compound & symmetry & case & method & remark & result \\
\hline
gaseous FeBr2 & - & name: iron dibromide & G0W0@ωB97X-D3(BJ)//ωB97X-D3(BJ) & not checked against measurements & binding energy of occupied level 7, counted from the highest, with levels of like energy grouped 12.2 eV; binding energy of occupied level 8, counted from the highest, with levels of like energy grouped 13.1 eV; binding energy of occupied level 9, counted from the highest, with levels of like energy grouped 13.2 eV; binding energy of occupied level 10, counted from the highest, with levels of like energy grouped 14.3 eV; binding energy of occupied level 11, counted from the highest, with levels of like energy grouped 14.9 eV; binding energy of occupied level 12, counted from the highest, with levels of like energy grouped 15.2 eV \\
zinc-blende ZnS & - & germanium-on-zinc substitution (Ge$_{\mathrm{Zn}}$), N↑ − N↓ equivalent to 1 μB at q = +1 and 0 μB at q = 0 & DD-r2SCAN & - & charge-state transition level (0/+1) referenced to the VBM 1.95 eV; charge-state transition level (0/+1) under the CBM 1.99 eV \\
hexagonal gallium nitride & - & lithium-indium pair (Li$_{\mathrm{Ga}}$–In$_{\mathrm{Ga}}$), charge -1, spin 1/2, about Cs symmetry, nucleus: In with 4 N at 2.08 to 2.13 Å, part of the defect, 5.05 Å from the atom with the most spin & DD-PBE0 on HSE06 geometries & the isotropic part lacks core polarization & isotropic part of the ¹¹⁵In hyperfine interaction -12.0 MHz; ¹¹⁵In anisotropic HF coupling A$_{aniso}$ (A∥ = A$_{iso}$ + 2A_aniso) 3.79 MHz \\
an O vacancy with 2 N in place of 2 O beside it near the interface of monoclinic HfO2(001) on amorphous SiO2 & - & 0.7 Å into the monoclinic HfO2 from interface 1 & TASK & one site in one model; a metastable level in HSE06; a nearby site is lower; a lower state of another sort isn't counted; the same calculation in HSE06 missed its lab check & thermodynamic transition level ε(+3/+2) referenced to the valence band maximum of monoclinic HfO$_{2}$ 0.59 eV; thermodynamic transition level ε(+2/+1) referenced to the valence band maximum of monoclinic HfO$_{2}$ 1.16 eV \\
amorphous Ni45Al30O25 & - & melt-quenched, begun with parallel moments & DFT-PBEsol & its elements have begun to separate, so it may depend on the cell's size; a learned potential made the glass & total DOS per atom at the Fermi energy 0.60 states/(eV atom) \\
reaction Rh(cod)(Cp)* → Rh(cod)* + (Cp)* on Rh(211) precovered with 7.9 NH per nm² & - & 1.78 nm² cell, cod: 1,5-cyclooctadiene & RPBE//rev-vdW-DF2 & it binds differently on the clean surface & ΔΔE_TS (covered − clean, each vs. gas phase) 3.78 eV \\
an extra Ni atom in amorphous SrTiO3 & - & charge 0, mean over cells & DFT (r2SCAN) & a learned potential made the glass & Bader charge of Ni at the start of migration 0.20 e; total magnetization at the starting point of the migration path 0.0 μ_B; d$_{min}$(Ni–X), X = any atom, migration initial state 1.80 angstrom; elastic strain energy of the glass network at the start of migration 0.60 eV \\
bixbyite indium(III) oxide & - & oxygen-hafnium pair (O$_{\mathrm{i}}$–Hf$_{\mathrm{In}}$), charge 0, spin 1/2, on the In site with 6 O at a mean 2.19 Å, about C1 symmetry, nucleus: In with 6 O at 2.12 to 2.27 Å, 2.58 Å from the atom with the most spin & r2SCAN on HSE06 geometries & this charge is never the stable one & net spin within the atom's Voronoi cell 0.002 electrons \\
Zn$_{7}$MgSe$_{8}$ & No. 216 & boron-on-selenium substitution (B$_{\mathrm{Se}}$), ordered alloy, 16e Wyckoff site, 4-fold Zn coordination, average bond length 2.47 Å & DD-RSH-CAM & - & r$_{min}$(B–Se), charge state q = +3 1.99 angstrom; displacement of B from the lattice site in charge state +3 2.44 angstrom; r$_{min}$(B–Zn), charge state q = 0 2.29 angstrom; displacement of B from the lattice site in charge state 0 0.00 angstrom; r$_{min}$(B–Zn), charge state q = -1 2.08 angstrom; displacement of B from the lattice site in charge state -1 0.14 angstrom \\
ZrF$_{4}$($\bar{1}$11) in the β phase & - & ligand transfer F* + B(CH3)3 → CH3* + BF(CH3)2, which hands CH3 to a top Zr atom (originally bonded to 6 F), cell area 1.80 nm² & r2SCAN+rVV10 & - & ZPE correction to E$_{a}$ (from the adsorbed state) 0.02 eV; zero-point vibrational energy correction to the TS energy, with separated reactants as the zero of energy 0.06 eV; zero-point vibrational energy correction to the adsorption energy before reaction 0.04 eV; zero-point energy correction to the reaction energy, from separated reactants to separated products -0.04 eV \\
clean platinum (111) surface & - & ordered monolayer of the phosphonic acid C12H11O3P (R-PO(OH)2 → RPO3H* + ½ H2, R = biphenyl-4-yl) & optB88-vdW on rev-vdW-DF2 geometries & this kind of calculation missed its lab check; at one density or more, includes a rearrangement of the surface & grafting density giving the lowest per-molecule energy (of 3.75, 4.28 and 5) 3.75 molecules/nm² \\
aqueous In-P scission with OH⁻ as the etching species (In(OH)$_{2}$(H$_{2}$O)-PH$_{2}$ cluster for InP) & - & +6 explicit H2O, [etchant] = 1 mol/L, alternative to the lowest-barrier path, hydrolytic & r2SCAN-D4/SMD//B3LYP-D4 & this method missed its lab check; the metal has fewer neighbors than in many solids, so may react far more easily than its film; the metal may hold too few waters; ωB97M-V's barriers on metals are below measured ones & activation free energy at 25 °C (largest rise from the reactants or any earlier minimum) 97.5 kJ mol⁻¹ \\